Ni7PtMnFe3 (Pmmm, orthorhombic) was studied in SevenNet-0 (machine-learned potential), where its softest optical mode frequency at q = 0 (negative if unstable) equals 43.73 cm-1.